{"compound": "monoclinic zirconium(IV) oxide", "space_group": "P2₁/c, No. 14", "system": "Ge-Ga pair (GeZr–GaZr)", "method": "HSE06", "remark": "shallow levels aren't counted", "q_min (most negative stable charge) [e]": -3}
{"compound": "LiBiF₄", "space_group": "I4₁/a, No. 88", "system": "neutral Li vacancy (VLi), Li-rich", "method": "r2SCAN", "defect formation energy (no ionic relaxation) [eV]": 6.96}
{"compound": "h-boron nitride", "system": "substitutional Al impurity at the B site (AlB), in the growth that favours it most", "method": "r2SCAN+rVV10 with HSE06 band edges", "remark": "further charges may be stable", "E_form at the VBM (q = +1) [eV]": 2.36, "E_form at the VBM (q = 0) [eV]": 2.95, "E_form at the VBM (q = -1) [eV]": 7.94, "E_form at the VBM (q = -2) [eV]": 12.93}
{"compound": "CaNiSi2O6", "space_group": "C2/c", "system": "(110) surface, ending in O over Ni, from the bulk band edges", "method": "r2SCAN+U", "electron affinity (EA) [eV]": 2.71}